ilmenite-type ZnTiO₃ (space group R-3, no. 148) by HSE06 hybrid DFT => calculated bandgap 4.8 eV; vs experiment: band gap = 3.1 eV